Calculated properties

Nb₃V₃GaGe (R3, No. 146) was studied in DFT-PBE, where its volume equals 15.5 Å³/atom.

Within PET-MAD-S 1.6 (machine-learned potential), NiZnGa2 (P-3m1) (at 2 GPa) is found to have a volume of 15.7 Å³/atom.

Within GFN1-xTB (tight binding), SnSi5 (P3m1) is found to have an elastic constant C44 of 30.51 GPa.

TaW₇ (P2/m, No. 10) was studied in DFT-PBEsol, where its lattice constant a equals 2.746 Å, its lattice constant b equals 8.963 Å, its lattice constant c equals 5.253 Å, its density equals 19.15 g/cm³, its mean distance to the nearest neighbour equals 2.728 Å and its β of the conventional cell equals 100.1 °.

Within GLLB-SC, ordered Sc₀.₇₅In₀.₂₅N (C2/m, No. 12) is found to have a hole mass (harmonic mean over directions) of 0.701 m_e.

As measured, CdGa2Se4 (I-4) has a band gap of 2.43 eV (defect chalcopyrite, 298 K). defect chalcopyrite CdGa₂Se₄ was studied in GLLB-SC, where its computed band gap equals 2.55 eV.

In the lab, SnO2 (P42/mnm) shows an electron mass of 0.3 m_e (density-of-states). Within DFT-PBEsol, anatase-type SnO₂ is found to have a mean electron mass of 0.21 m_e.

Within DFT-PBE, TiV₄Zn₃ (Ibam, No. 72) is found to have a net moment of 0.00 μB/atom.